compound; space group; system; expt.; method; remark; surface energy [J/m²]
BaHfSe3; Cmcm; (010) facet, 10.7 Å film; -; optB88-vdW; doubtful: it includes the strain energy of another functional's geometry; 0.38
Pt2Pd2Ni5; C2/m; (001) facet, 11.0 Å film; -; EAM (force field); -; 2.04
SrCuZn3; Cmcm; (100) facet, 6.0 Å film; -; HSEsol; doubtful: it includes the strain energy of another functional's geometry; 0.85
MgZn5Se4Te2; P31m; (10-10) facet, 6.2 Å film; -; TM; doubtful: it includes the strain energy of another functional's geometry; 0.37
CoPdSn2; P-3m1; (10-10) facet, 6.8 Å film; -; PET-OMat-S (machine-learned potential); -; 0.94
Pb6S5; C2/m; (110) surface, 5.9 Å film; -; HSE06; doubtful: it includes the strain energy of another functional's geometry; 0.23
RbMgAgTe2; I-4m2; (100) facet, 11.2 Å film; -; r²SCAN; -; 0.45
BeHfSi; P6_3/mmc; (11-20) facet, 5.5 Å film; -; r²SCAN; -; 2.42
WSi2C3; I-4m2; (100) facet, 7.8 Å film; -; HSE06; doubtful: it includes the strain energy of another functional's geometry; 1.66
MnFeCoNi; I-4m2; (100) facet, 6.9 Å film; -; GGA-PBEsol; doubtful; 2.77
Ta3W2Mo; P2/m; (100) facet, 11.2 Å film; -; HSE06; doubtful: it includes the strain energy of another functional's geometry; 3.56
La3Co; Pnma; (100) surface, 6.9 Å film; -; HSE06; doubtful: it includes the strain energy of another functional's geometry; 0.83
AuZn4Ga; P4/mmm; (110) facet, 4.8 Å film; -; r2SCAN+SOC; -; 0.55
YPd5Al2; I4/mmm; (100) surface, 6.1 Å film; -; HSE06; doubtful: it includes the strain energy of another functional's geometry; 1.52
MgLa2VO6; R-3; (11-20) facet, 11.1 Å film; -; HSE06; -; 1.01
VRuCoGa; P4mm; (110) facet, 8.4 Å film; -; rev-vdW-DF2; doubtful: it includes the strain energy of another functional's geometry; 1.91
magnesium zirconate; R-3; (0001) facet, 9.4 Å film; -; HISS; doubtful: it includes the strain energy of another functional's geometry; 1.27
Zr3S; Cmcm; (010) facet, 10.0 Å film; -; r2SCAN+SOC; doubtful: it includes the strain energy of another functional's geometry; 1.85
HfZrMoZn; F-43m; (110) surface, 7.0 Å film; -; PET-OMAD-S (machine-learned potential); -; 1.95
Ta4GeSi; P4/mcc; (101) surface, 7.9 Å film; -; BEEF-vdW; doubtful: it includes the strain energy of another functional's geometry; 2.47
AgCuO2; P21/c; (010) surface, 8.2 Å film; -; r2SCAN+D4+SOC; doubtful: it includes the strain energy of another functional's geometry; 1.49
MgCdZn3Te5; Imm2; (100) surface, 4.4 Å film; -; r²SCAN; -; 0.26
PdZn3; I4/mmm; (100) facet, 7.5 Å film; -; optB88-vdW; doubtful: it includes the strain energy of another functional's geometry; 1.21
zirconium oxide; C2/m; (110) facet, 9.0 Å film; ZrO2 (monoclinic, P21/c): mean surface energy = 2.9 J/m² (surface enthalpy, hydrated surface, averaged over facets, calorimetry on nanoparticles); rigid-ion Morse (force field); -; 1.46